rhombohedral Ba2OS in R-3m, +2% biaxial strain in the (0001) plane, other dimensions held by PBEsol (remark: without LO-TO splitting) => top optical phonon 276 cm-1
monoclinic Cs6Se6SnZn in Cm by PBE0@PBE => calculated band gap 3.21 eV